Calculated properties

Q: What does DFT (PBE) give for chromium orthovanadate-III (remark: not the ground state)?
A: The m_e* is 2.04 m₀.

Task: estimate the DFT (PBE) result for Ti2CaBaO6 (No. 123) ([110] axis strained uniaxially by -0.8%).
Answer: m_e* 0.59 m₀

Task: estimate the DFT (PBEsol) result for Zn5CdMg2Se8 (No. 160) (ε_biax = -3% in the (0001) plane).
Answer: m_e* 0.11 m₀

Task: estimate the DFT (LDA) result for HgCd6Te7 (No. 160).
Answer: m_e* 0.04 m₀

Q: What does DFT (r2SCAN) give for Zn4MgO5 (No. 12) (ε_biax = -1% in the (001) plane)?
A: The m_e* is 0.25 m₀.

Task: estimate the DFT (PBE) result for SnHfS4 (No. 156) (ε_biax = -1% in the (0001) plane).
Answer: m_e* 0.52 m₀

Q: What does DFT (PBEsol) give for HfZr2GeO8 (Cm) (remark: doubtful)?
A: The m_e* is 1.02 m₀.

Task: estimate the DFT (PBE) result for NbTaAl2O8 (No. 8) (+1.5% biaxial (001) strain at constant perpendicular cell length).
Answer: m_e* 1.67 m₀

Q: What does DFT (PBE) give for tantalum(V) oxide (No. 65) ([100] axis strained uniaxially by +1.5%) (remark: doubtful)?
A: The m_e* is 0.41 m₀.

Task: estimate the DFT (PBE) result for Mg2SSe (No. 156).
Answer: m_e* 0.23 m₀

Task: estimate the DFT (r2SCAN) result for β-germanium(IV) nitride (No. 176).
Answer: m_e* 0.26 m₀

Q: What does revPBE give for thortveitite-type indium digermanate (under 3 GPa)?
A: The m_e* is 0.22 m₀.

Task: estimate the DFT (PBE) result for AlTlCaN2 (No. 8).
Answer: m_e* 0.61 m₀

Q: What does DFT (r2SCAN) give for LiCs2SbI6 (No. 225)?
A: The m_e* is 0.36 m₀.

Q: What does DFT (PBEsol) give for AlGaIn3P5 (No. 44) ([100], [010] shear strain component = +1.8%)?
A: The m_e* is 0.10 m₀.

Task: estimate the GLLB-SC result for InAl5Sb6 (P31m) (-1.2% biaxial strain in the (10-10) plane).
Answer: m_e* 0.16 m₀